Simulation summary

DFT-HSE06 gives TlSr2BiO6 [No. 12] a computed energy band gap of 1.03 eV.
DFT-r2SCAN predicts that a (001) slab of NiPdGe2 [No. 11] (no spin) has an E_vac − EF of 4.42 eV.
DFT-r2SCAN gives Ti6VIr5 [No. 65] a bulk modulus K of 230 GPa.
DD-RSH-CAM with spin-orbit coupling predicts that Ge2SeS2 [No. 9] has a computed energy band gap of 2.61 eV.
DFT-r2SCAN predicts that ScNiCu [No. 62] has a density ρ of 6.35 g/cm^3, an energy relative to the most stable decomposition products of 38 meV/atom, a cohesive energy Ec of 4.52 eV atom⁻¹ and a N(EF) of 0.57 per eV per atom.
Boltzmann equation in r²SCAN+U predicts that PbFeO(BO3) [Pnma] (remark: without scattering by spins) has a r2SCAN+U Boltzmann-transport phonon thermal conductivity anisotropy factor (highest/lowest direction) at T = 300 K of 1.87, a lowest directional κL at 300 K (r2SCAN+U, phonon BTE) of 2.11 W m-1 K-1 and a r2SCAN+U direction-averaged lattice thermal conductivity κL at 300 K of 2.97 W m-1 K-1.
DFT-r2SCAN gives Al2Ge4O10(O2) [No. 2] an ε_elec from r2SCAN of 2.81.
optB86b-vdW predicts that Y4Sb3 [No. 166] (no spin) has a density ρ of 5.58 g/cm^3 and a N(EF) of 0.498 per eV per atom.
Boltzmann equation in the hybrid HSE06 predicts that α-Ga4GeO8 has a relative coherence contribution to the lattice thermal conductivity at 300 K (BTE, HSE06) of 2.58 %, a ratio of κL along the most conductive direction to that along the least conductive at 300 K (Boltzmann transport, HSE06) of 2.41, a lattice thermal conductivity along the least conductive direction at 300 K (BTE, HSE06) of 9.18 W m-1 K-1, a mean ratio of phonon linewidth to phonon frequency at 300 K from the Boltzmann equation with HSE06 force constants of 1.46 % and a Tr(κph)/3 at 300 K at the HSE06 level of 14.9 W m-1 K-1.
DFT-r2SCAN gives CuHg2GaS4 [No. 121] (temperature: 300) a lattice thermal conductivity along the c axis at 300 K (BTE, r2SCAN) of 0.73 W m-1 K-1 and a relative increase in r²SCAN κ_lat at T = 300 K on removing phonon-isotope scattering of 0.53 %.
r²SCAN0 predicts that X2-Sc2SiO5 has an atomic volume of 11.6 A^3/atom.
isotropic Eliashberg theory in r²SCAN predicts that CaMg8 [I4/mmm] has a Tc (isotropic Migdal–Eliashberg) of 0.0 K.